{"compound": "Mn3Mo", "space_group": "Immm", "method": "optB86b-vdW", "net magnetic moment μ [μB/atom]": 0.81}
{"compound": "Cu4In3AuSn4", "space_group": "I-42m", "method": "SevenNet-0 (machine-learned potential)", "E_f [eV per atom]": -0.02}
{"compound": "Ni2WCu", "space_group": "#123", "method": "r²SCAN", "calculated electronic band gap [eV]": 0.00}
{"compound": "Cs2NaZnF6", "space_group": "Fm-3m", "system": "at 16 GPa", "method": "GGA-PBEsol", "remark": "doubtful: the average over energy may be far from the value at the Fermi level itself, and can even change the other way", "DOS within ~0.2 eV of E_F [states/eV per atom]": 1.229}